Calculated properties

[DFT (r2SCAN)] IrCdRbBr4Cl2 [C2]: shortest Rb nearest-neighbour distance = 3.231 Å, first-shell Rb bond distance (max.) = 3.499 Å
[MACE-MPA-0 (machine-learned potential)] Ga2Au3Dy [P6/mmm]: c44 = 25.99 GPa, Poisson's ratio (Hill) = 0.361, longitudinal acoustic velocity (polycrystalline average) = 3.195 km s⁻¹, aggregate shear-wave velocity VS = 1.491 km s⁻¹, elastic-constant Debye temperature TD = 184.9 K
[DFT (r2SCAN)] Pt2RuSc3 [P4/mmm]: 300 K lattice-scattering resistivity in the basal plane = 7.064 micro-ohm cm, ρph(300 K) along c = 10.46 micro-ohm cm, electron-phonon coupling constant λ = 0.157, electron mean free path at 300 K = 20.93 nm
[SevenNet-0 (machine-learned potential)] Ti2GeN [R-3m]: cell volume per atom = 13 Å³ per atom
[hybrid DFT (HSE06)] Ta2TiBaO8 [P-3m1], lattice parameters set to BaTiV2O8 values: calculated direct gap Eg,dir = 4.740 eV
[DFT (r2SCAN)] Cd3MgSTe3 [Pm]: E_f = -0.7 eV per atom
[PET-MAD-S 1.6 (machine-learned potential)] HgBeS2 [R3m] (remark: without LO-TO splitting): highest Γ-point phonon frequency = 603 cm-1
[GW (G0W0@r2SCAN)] Cd2Zn2Se3Te [Pm]: calculated direct gap Eg,dir = 1.295 eV
[DFT-PBEsol] Ag2SrS2 [P-3m1]: E_f = -0.9 eV per atom
[HISS] SiGe [C2/m]: calculated band gap = 1.3 eV [measured: Si0.5Ge0.5 (alloy, amorphous): optical gap 1.43 eV (film, hydrogenated a-Si,Ge:H, about 50 at.% Ge, magnetron sputtered, Tauc plot)]
[WC] MgIn2Se4 [I-42m], +1.6% biaxial strain in the (110) plane: elastic strain energy = 3.072 meV atom⁻¹, mean in-plane stress (negative in compression) = 1.077 GPa
[r2SCAN+SOC] ZrMo2O8 [Pmn21], -2% uniaxial strain along [001]: elastic strain energy = 2.131 meV atom⁻¹, uniaxial stress (tension positive) = -1.865 GPa
[AM05] CuSrO6I [P312], +0.75% uniaxial deformation along [1-100]: cell volume per atom = 14 Å³ per atom
[SCAN] Hf3CO2 [Immm], +1% biaxial strain in the (001) plane: DOS within ~0.2 eV of EF = 0.296 states/eV per atom
[MACE-MPA-0 (machine-learned potential)] Ti3W4 [R3m]: E_f = 0.0 eV per atom
[WC] Zr2N [P4_2/mnm]: cell volume per atom = 16 Å³ per atom
[HSE03] GeSc2Se4 [R3m]: calculated direct gap Eg,dir = 1.213 eV
[hybrid DFT (HSE06)] GeSi3 [P3m1], -1.2% biaxial strain in the (0001) plane: calculated direct gap Eg,dir = 1.586 eV
[GAM] Pb2AlTaO6 [Fm-3m]: average ε∞ = 6.133, static refractive index n(0) averaged over directions = 2.477, ne − no = 0.000
[DSH] Au2MgF8 [C2/m]: calculated direct gap Eg,dir = 6.508 eV
[PET-OMAD-S (machine-learned potential)] MoW2Nb2Ta [Cmmm] (remark: without LO-TO splitting): highest Γ-point phonon frequency = 228 cm-1
[MACE-MPA-0 (machine-learned potential)] TaWAl [Fmm2] (remark: without LO-TO splitting): highest Γ-point phonon frequency = 261 cm-1
[GW (G0W0@r2SCAN)] PdRb2F3Br [Amm2]: calculated band gap = 4.8 eV
[PET-MAD-S 1.6 (machine-learned potential)] Al3As2Sb [Pmn2_1]: bulk modulus B0 = 61 GPa
[revTPSS] AuAg3TeSe [R3] (remark: doubtful: the gap is so narrow that the bands may be inverted): average electron effective mass = 0.20 mₑ
[hybrid DFT (HSE06)] HfNb5 [C2/m], -1.5% uniaxial deformation along [100]: cell volume per atom = 19 Å³ per atom
[DFT-PBEsol] WZ gallium monoarsenide: highest zone-center phonon frequency of the computed cell = 263.7 cm-1
[DFT-PBEsol] LiAgNaSb [P6_3mc] (remark: doubtful: the cell and its end members may not have kept one structure): mixing energy relative to Na2LiSb and Ag2LiSb in the P63/mmc structure = -2.413 meV atom⁻¹
[r2SCAN+D3(BJ)] NbMoS3Se [P3m1] (remark: without LO-TO splitting): highest Γ-point phonon frequency = 427 cm-1
[DFT (r2SCAN)] Lu2C [P-3m1]: cell volume per atom = 21 Å³ per atom
[DFT-PBEsol] Sn7Ge3Pb2 [P3m1]: elastic-constant Debye temperature TD = 189.2 K
[DFT (r2SCAN)] IrFe3 [Pm-3n] (remark: without LO-TO splitting): highest Γ-point phonon frequency = 340 cm-1